First-principles data

Crystal; System; Theory; Remark; Result
Si₀.₅Ge₀.₅(100)-(2×1):H surface with one H bonded to each dimer atom; recoil ejection of Si from the surface, kick along the outward normal to the Si atom, which has 3 Si-Ge and 1 Si-Si bonds to the surface and lies 2.69 Å below the highest atom, 1.22 nm² cell at 0 K, one trajectory after a recoil of 11.6 eV; r2SCAN molecular dynamics; -; "attractive force drawing Si back to the surface after 56.05 fs 1.87 eV/Å; attractive force drawing Si back to the surface after 68.57 fs 1.27 eV/Å; attractive force drawing Si back to the surface after 81.77 fs 1.10 eV/Å; attractive force drawing Si back to the surface after 99.37 fs 0.88 eV/Å; attractive force drawing Si back to the surface after 119.17 fs 0.64 eV/Å; attractive force drawing Si back to the surface after 145.57 fs 0.31 eV/Å"
amorphous SiO₂ covered with Si-CH₃ at 4.1 per 100 Å²; recoil ejection of Si from the surface, kick along the outward normal to the Si atom, which has 4 Si-O bonds to the surface and lies 5.60 Å below the highest atom, 1.45 nm² cell at 0 K, one trajectory after a recoil of 28.22 eV; r2SCAN molecular dynamics; a learned potential made the glass; "attractive force drawing Si back to the surface after 38.49 fs 3.39 eV/Å; attractive force drawing Si back to the surface after 47.49 fs 2.30 eV/Å; attractive force drawing Si back to the surface after 57.99 fs 1.56 eV/Å; attractive force drawing Si back to the surface after 71.49 fs 0.55 eV/Å; attractive force drawing Si back to the surface after 86.49 fs 0.50 eV/Å; attractive force drawing Si back to the surface after 101.49 fs 0.29 eV/Å"